Compound, Case, Theory, Remark, Result
sublimation In2(CH2SiMe3)4(OSiMe3)2(s) → In2(CH2SiMe3)4(OSiMe3)2(g) (CH2SiMe3 has SMILES C[Si](C)(C)[CH2-]), "molecular crystal, SG P-1, 2 f.u./primitive cell", rev-vdW-DF2, this method missed its lab check on differences between like compounds; this functional's sublimation energies depend on the pseudopotentials, "energy of sublimation in the static-lattice approximation 160.8 kJ mol⁻¹; enthalpy of sublimation at 298 K, estimated as the static sublimation energy minus 2RT 155.9 kJ mol⁻¹; rigid-molecule static sublimation energy (in-crystal molecular geometry) 166.8 kJ mol⁻¹; negative of the monomer deformation energy in the crystal (−E_def) -6.0 kJ mol⁻¹"
solid Ga(C8H14NO)Cl2 (C8H14NO has SMILES CC([O-])=CC(C)=NC(C)C), "molecular crystal, space group P21/c, 4 formula units per primitive cell", r²SCAN-D4//rev-vdW-DF2, the same calculation in rev-vdW-DF2 missed its lab check on differences between like compounds, "energy of sublimation in the static-lattice approximation 110.6 kJ mol⁻¹; enthalpy of sublimation at 298 K, estimated as the static sublimation energy minus 2RT 105.6 kJ mol⁻¹; change in D4 dispersion energy on sublimation (static, gas minus crystal) 58.5 kJ mol⁻¹"
sublimation In2(C6H14NO)2(Me)4(s) → In2(C6H14NO)2(Me)4(g) (C6H14NO has SMILES CNCC(C)(C)C[O-]), "molecular crystal, SG P21/c, 2 f.u./primitive cell, hypothetical packing modeled on the Al analog", r²SCAN-D4//rev-vdW-DF2, the same calculation in rev-vdW-DF2 missed its lab check on differences between like compounds, "energy of sublimation in the static-lattice approximation 128.3 kJ mol⁻¹; enthalpy of sublimation at 298 K, estimated as the static sublimation energy minus 2RT 123.3 kJ mol⁻¹; change in D4 dispersion energy on sublimation (static, gas minus crystal) 79.6 kJ mol⁻¹"
solid C8H20GeN2O2 (SMILES CN(C)CC[O][Ge][O]CCN(C)C), "crystalline molecular solid of P212121 symmetry, 8 formula units per primitive unit cell", r²SCAN-D4//rev-vdW-DF2, the same calculation in rev-vdW-DF2 missed its lab check on differences between like compounds, "energy of sublimation in the static-lattice approximation 90.6 kJ mol⁻¹; enthalpy of sublimation at 298 K, estimated as the static sublimation energy minus 2RT 85.6 kJ mol⁻¹; change in D4 dispersion energy on sublimation (static, gas minus crystal) 53.4 kJ mol⁻¹"
solid In(iPr-amd)2Cl, "molecular crystal, SG C2/c, 2 f.u./primitive cell", rev-vdW-DF2, this method missed its lab check on differences between like compounds; this functional's sublimation energies depend on the pseudopotentials, energy of sublimation in the static-lattice approximation 145.1 kJ mol⁻¹; heat of sublimation at 298 K 141.6 kJ mol⁻¹; rigid-molecule static sublimation energy (in-crystal molecular geometry) 154.0 kJ mol⁻¹; negative of the monomer deformation energy in the crystal (−E_def) -9.0 kJ mol⁻¹
sublimation 1/2 Hf2(hmds)2(NMe2)4Cl2(s) → HfC10ClH30N3Si2(g), "molecular crystal, SG C2/c, 2 f.u./primitive cell", r²SCAN-D4//rev-vdW-DF2, the same calculation in rev-vdW-DF2 missed its lab check on differences between like compounds, "energy of sublimation in the static-lattice approximation 107.3 kJ mol⁻¹; enthalpy of sublimation at 298 K, estimated as the static sublimation energy minus 2RT 102.3 kJ mol⁻¹"
solid Ga(thf)Cl3, "molecular crystal, space group P21/m, 2 formula units per primitive cell", r²SCAN+rVV10//rev-vdW-DF2, the same calculation in rev-vdW-DF2 missed its lab check on differences between like compounds, energy of sublimation in the static-lattice approximation 96.9 kJ mol⁻¹; heat of sublimation at 298 K 91.7 kJ mol⁻¹
solid Ir(C5H7O3)3 (C5H7O3 has SMILES COC(=O)C=C(C)[O-]), "molecular crystal, SG P-1, 2 f.u./primitive cell, hypothetical packing modeled on the Al analog", PBE0-D4//rev-vdW-DF2, the same calculation in rev-vdW-DF2 missed its lab check on differences between like compounds, "energy of sublimation in the static-lattice approximation 128.8 kJ mol⁻¹; enthalpy of sublimation at 298 K, estimated as the static sublimation energy minus 2RT 123.8 kJ mol⁻¹; change in D4 dispersion energy on sublimation (static, gas minus crystal) 136.2 kJ mol⁻¹"
solid Ga2(C11H24Te2)Cl6 (C11H24Te2 has SMILES CC(C)(C)[Te]CCC[Te]C(C)(C)C), "molecular crystal, SG P-1, 2 f.u./primitive cell", PBE0-D4//rev-vdW-DF2, the same calculation in rev-vdW-DF2 missed its lab check on differences between like compounds, "energy of sublimation in the static-lattice approximation 190.5 kJ mol⁻¹; heat of sublimation at 298 K 185.0 kJ mol⁻¹; change in D4 dispersion energy on sublimation (static, gas minus crystal) 157.7 kJ mol⁻¹"
sublimation Al2(NEt2)2(tBu)2H2(s) → Al2(NEt2)2(tBu)2H2(g), "molecular crystal, SG P21/c, 2 f.u./primitive cell, hypothetical packing modeled on the Ga analog", r²SCAN-D4//rev-vdW-DF2, the same calculation in rev-vdW-DF2 missed its lab check on differences between like compounds, "energy of sublimation in the static-lattice approximation 104.5 kJ mol⁻¹; enthalpy of sublimation at 298 K, estimated as the static sublimation energy minus 2RT 99.6 kJ mol⁻¹; change in D4 dispersion energy on sublimation (static, gas minus crystal) 72.1 kJ mol⁻¹"
solid Rh(nbd)(C5H5), "hypothetical C2/c molecular crystal with the packing of its Co counterpart, primitive cell with Z = 8, disorder represented by an ordered model", r²SCAN-D4//rev-vdW-DF2, the same calculation in rev-vdW-DF2 missed its lab check on differences between like compounds, "energy of sublimation in the static-lattice approximation 88.0 kJ mol⁻¹; enthalpy of sublimation at 298 K, estimated as the static sublimation energy minus 2RT 83.0 kJ mol⁻¹; change in D4 dispersion energy on sublimation (static, gas minus crystal) 58.8 kJ mol⁻¹"
solid Ti(C6H6NO)2(OiPr)2 (C6H6NO has SMILES [O-]Cc1ccccn1), "molecular crystal, space group P21/c, 4 formula units per primitive cell", rev-vdW-DF2, this method missed its lab check on differences between like compounds; this functional's sublimation energies depend on the pseudopotentials, "energy of sublimation in the static-lattice approximation 156.4 kJ mol⁻¹; enthalpy of sublimation at 298 K, estimated as the static sublimation energy minus 2RT 151.5 kJ mol⁻¹; rigid-molecule static sublimation energy (in-crystal molecular geometry) 164.0 kJ mol⁻¹; negative of the monomer deformation energy in the crystal (−E_def) -7.6 kJ mol⁻¹"
sublimation 1/2 Al2(NMe2)4(Me)2(s) → AlC5H15N2(g), "hypothetical P21/c molecular crystal with the packing of its Ga counterpart, primitive cell with Z = 4, disorder represented by an ordered model", PBE0-D4//rev-vdW-DF2, the same calculation in rev-vdW-DF2 missed its lab check on differences between like compounds, "energy of sublimation in the static-lattice approximation 155.8 kJ mol⁻¹; enthalpy of sublimation at 298 K, estimated as the static sublimation energy minus 2RT 150.8 kJ mol⁻¹"
solid Ni(C12H28NP2Te)2 (C12H28NP2Te has SMILES CC(C)P(N=P([Te-])(C(C)C)C(C)C)C(C)C), "molecular crystal, space group P-1, Z = 1 in the primitive cell", rev-vdW-DF2, this method missed its lab check on differences between like compounds; this functional's sublimation energies depend on the pseudopotentials, energy of sublimation in the static-lattice approximation 201.6 kJ mol⁻¹; heat of sublimation at 298 K 198.2 kJ mol⁻¹; rigid-molecule static sublimation energy (in-crystal molecular geometry) 206.3 kJ mol⁻¹; negative of the monomer deformation energy in the crystal (−E_def) -4.7 kJ mol⁻¹
solid-phase MoF6, "Pnma molecular crystal, 4 f.u. per primitive cell", r²SCAN-D4//rev-vdW-DF2, "the same calculation in rev-vdW-DF2 missed its lab check on differences between like compounds; the volume may be wrong, to judge by measurements", "energy of sublimation in the static-lattice approximation 42.6 kJ mol⁻¹; heat of sublimation at 298 K 37.6 kJ mol⁻¹; change in D4 dispersion energy on sublimation (static, gas minus crystal) 20.7 kJ mol⁻¹"
the sublimation Al2(C7H8NO)2(Me)4(s) → Al2(C7H8NO)2(Me)4(g) (C7H8NO has SMILES CC([O-])c1ccccn1), "molecular crystal, space group P2/c, 2 formula units per primitive cell, hypothetical packing copied from the Ga analogue", r²SCAN-D4//rev-vdW-DF2, the same calculation in rev-vdW-DF2 missed its lab check on differences between like compounds, "energy of sublimation in the static-lattice approximation 150.5 kJ mol⁻¹; enthalpy of sublimation at 298 K, estimated as the static sublimation energy minus 2RT 145.5 kJ mol⁻¹; change in D4 dispersion energy on sublimation (static, gas minus crystal) 90.7 kJ mol⁻¹"
sublimation 1/2 Ga2(NMe2)4(Me)2(s) → GaC5H15N2(g), "molecular crystal in P21/c with Z = 4 in the primitive cell, ordered approximant of a disordered structure", PBE0-D4//rev-vdW-DF2, the same calculation in rev-vdW-DF2 missed its lab check on differences between like compounds, energy of sublimation in the static-lattice approximation 136.8 kJ mol⁻¹; heat of sublimation at 298 K 131.6 kJ mol⁻¹
sublimation of 2 BeCl2(s) to Be2Cl4(g), "chain structure, space group Ibam, 2 formula units per primitive cell", r²SCAN+rVV10//rev-vdW-DF2, the same calculation in rev-vdW-DF2 missed its lab check on differences between like compounds, energy of sublimation in the static-lattice approximation 162.2 kJ mol⁻¹; heat of sublimation at 298 K 158.3 kJ mol⁻¹
solid Ti(C9H15N2)(C5H4tBu)Cl2 (C9H15N2 has SMILES CC(C)c1cc(C(C)C)[n-]n1), "molecular crystal, SG C2/c, 4 f.u./primitive cell", rev-vdW-DF2, this method missed its lab check on differences between like compounds; this functional's sublimation energies depend on the pseudopotentials, "energy of sublimation in the static-lattice approximation 140.5 kJ mol⁻¹; enthalpy of sublimation at 298 K, estimated as the static sublimation energy minus 2RT 135.6 kJ mol⁻¹; rigid-molecule static sublimation energy (in-crystal molecular geometry) 150.0 kJ mol⁻¹; negative of the monomer deformation energy in the crystal (−E_def) -9.5 kJ mol⁻¹"
solid C2H8ClNOSi (SMILES C[N+]1(C)O[SiH2-]1Cl), "molecular crystal, space group P-1, 2 formula units per primitive cell", rev-vdW-DF2, this method missed its lab check on differences between like compounds; the molecule's bonding changes as it leaves the crystal; this functional's sublimation energies depend on the pseudopotentials, energy of sublimation in the static-lattice approximation 69.6 kJ mol⁻¹; heat of sublimation at 298 K 64.0 kJ mol⁻¹; rigid-molecule static sublimation energy (in-crystal molecular geometry) 76.9 kJ mol⁻¹; negative of the monomer deformation energy in the crystal (−E_def) -7.4 kJ mol⁻¹
the sublimation Ga2(OtBu)6(s) → Ga2(OtBu)6(g), "molecular crystal, space group P-1, 1 formula unit per primitive cell, hypothetical packing copied from the In analogue, an ordered model of a disordered crystal", PBE0-D4//rev-vdW-DF2, the same calculation in rev-vdW-DF2 missed its lab check on differences between like compounds, "energy of sublimation in the static-lattice approximation 119.5 kJ mol⁻¹; heat of sublimation at 298 K 116.1 kJ mol⁻¹; change in D4 dispersion energy on sublimation (static, gas minus crystal) 145.4 kJ mol⁻¹"
solid-phase Mn(C5H5)(CO)3, "molecular crystal, SG P21/c, 4 f.u./primitive cell", PBE0-D4//rev-vdW-DF2, the same calculation in rev-vdW-DF2 missed its lab check on differences between like compounds, "energy of sublimation in the static-lattice approximation 75.4 kJ mol⁻¹; heat of sublimation at 298 K 68.9 kJ mol⁻¹; change in D4 dispersion energy on sublimation (static, gas minus crystal) 73.1 kJ mol⁻¹"
solid Al(C9H15N2)(Me)2 (C9H15N2 has SMILES CC(C)(C)NCc1ccc[n-]1), "molecular crystal, SG P21/c, 4 f.u./primitive cell", rev-vdW-DF2, this method missed its lab check on differences between like compounds; this functional's sublimation energies depend on the pseudopotentials, "energy of sublimation in the static-lattice approximation 118.4 kJ mol⁻¹; enthalpy of sublimation at 298 K, estimated as the static sublimation energy minus 2RT 113.5 kJ mol⁻¹; rigid-molecule static sublimation energy (in-crystal molecular geometry) 129.3 kJ mol⁻¹; negative of the monomer deformation energy in the crystal (−E_def) -10.9 kJ mol⁻¹"
sublimation Al2(C8H15N2)2(Me)4(s) → Al2(C8H15N2)2(Me)4(g) (C8H15N2 has SMILES CC(C)(C)N=C1CCC[N-]1), "molecular crystal, SG P21/c, 4 f.u./primitive cell", r²SCAN-D4//rev-vdW-DF2, the same calculation in rev-vdW-DF2 missed its lab check on differences between like compounds, "energy of sublimation in the static-lattice approximation 130.5 kJ mol⁻¹; enthalpy of sublimation at 298 K, estimated as the static sublimation energy minus 2RT 125.5 kJ mol⁻¹; change in D4 dispersion energy on sublimation (static, gas minus crystal) 88.6 kJ mol⁻¹"
solid Mg(thd)2(tmeda), "molecular crystal in P21/c with Z = 4 in the primitive cell, ordered approximant of a disordered structure", r²SCAN+rVV10//rev-vdW-DF2, the same calculation in rev-vdW-DF2 missed its lab check on differences between like compounds, "energy of sublimation in the static-lattice approximation 142.2 kJ mol⁻¹; enthalpy of sublimation at 298 K, estimated as the static sublimation energy minus 2RT 137.3 kJ mol⁻¹"
solid Co(C6H12N3S2)3 (C6H12N3S2 has SMILES CN(C)C(=S)N=C([S-])N(C)C), "molecular crystal, space group Pca21, 4 formula units per primitive cell", PBE0-D4//rev-vdW-DF2, the same calculation in rev-vdW-DF2 missed its lab check on differences between like compounds, "energy of sublimation in the static-lattice approximation 207.7 kJ mol⁻¹; heat of sublimation at 298 K 200.6 kJ mol⁻¹; change in D4 dispersion energy on sublimation (static, gas minus crystal) 203.8 kJ mol⁻¹"
solid Ru(C9H12)(acac)2 (C9H12 has SMILES C1=CC2CC=CC(C1)C2), "molecular crystal, space group P-1, 2 formula units per primitive cell", r²SCAN-D4//rev-vdW-DF2, the same calculation in rev-vdW-DF2 missed its lab check on differences between like compounds, "energy of sublimation in the static-lattice approximation 122.5 kJ mol⁻¹; enthalpy of sublimation at 298 K, estimated as the static sublimation energy minus 2RT 117.5 kJ mol⁻¹; change in D4 dispersion energy on sublimation (static, gas minus crystal) 84.3 kJ mol⁻¹"
solid Hf(C8H8F3)2Cl2 (C8H8F3 has SMILES FC(F)(F)CC[c-]1cccc1), "molecular crystal, SG C2/c, 2 f.u./primitive cell, hypothetical packing modeled on the Zr analog", rev-vdW-DF2, this method missed its lab check on differences between like compounds; this functional's sublimation energies depend on the pseudopotentials, "energy of sublimation in the static-lattice approximation 159.4 kJ mol⁻¹; enthalpy of sublimation at 298 K, estimated as the static sublimation energy minus 2RT 154.4 kJ mol⁻¹; rigid-molecule static sublimation energy (in-crystal molecular geometry) 167.0 kJ mol⁻¹; negative of the monomer deformation energy in the crystal (−E_def) -7.6 kJ mol⁻¹"
"solid Ru(C12H27P)2(C3H5O3)2(CO)2 (C12H27P has SMILES CCCCP(CCCC)CCCC, C3H5O3 has SMILES COCC(=O)[O-])", "molecular crystal, SG C2/c, 2 f.u./primitive cell", r²SCAN+rVV10//rev-vdW-DF2, the same calculation in rev-vdW-DF2 missed its lab check on differences between like compounds, "energy of sublimation in the static-lattice approximation 231.5 kJ mol⁻¹; enthalpy of sublimation at 298 K, estimated as the static sublimation energy minus 2RT 226.5 kJ mol⁻¹"
solid Zn(Me)2, "molecular crystal, SG P21/c, 4 f.u./primitive cell", rev-vdW-DF2, this method missed its lab check on differences between like compounds; this functional's sublimation energies depend on the pseudopotentials, energy of sublimation in the static-lattice approximation 41.7 kJ mol⁻¹; heat of sublimation at 298 K 36.4 kJ mol⁻¹; rigid-molecule static sublimation energy (in-crystal molecular geometry) 42.1 kJ mol⁻¹; negative of the monomer deformation energy in the crystal (−E_def) -0.4 kJ mol⁻¹
sublimation 1/2 Mn2(C8H19N2)2(NEt2)2(s) → MnC12H29N3(g) (C8H19N2 has SMILES CC[N-]C(C)(C)CN(C)C), "molecular crystal, SG P-1, 2 f.u./primitive cell", r²SCAN+rVV10//rev-vdW-DF2, "the same calculation in rev-vdW-DF2 missed its lab check on differences between like compounds; the crystal's bond lengths may be wrong, to judge by measurements", "energy of sublimation in the static-lattice approximation 165.8 kJ mol⁻¹; enthalpy of sublimation at 298 K, estimated as the static sublimation energy minus 2RT 160.9 kJ mol⁻¹"
solid Ti(C4H12AsClN2)(NMe2)Cl3 (C4H12AsClN2 has SMILES CN(C)[As](Cl)N(C)C), "molecular crystal, SG P21/c, 4 f.u./primitive cell", rev-vdW-DF2, this method missed its lab check on differences between like compounds; this functional's sublimation energies depend on the pseudopotentials, "energy of sublimation in the static-lattice approximation 131.1 kJ mol⁻¹; enthalpy of sublimation at 298 K, estimated as the static sublimation energy minus 2RT 126.2 kJ mol⁻¹; rigid-molecule static sublimation energy (in-crystal molecular geometry) 136.8 kJ mol⁻¹; negative of the monomer deformation energy in the crystal (−E_def) -5.7 kJ mol⁻¹"